First-principles data

Sr2In4Ga3Al [P-4m2, no. 115]; r2SCAN meta-GGA; calculated electronic band gap: 0.00 eV
CrFe6Ge [Pm-3]; r2SCAN meta-GGA; calculated electronic band gap: 0.00 eV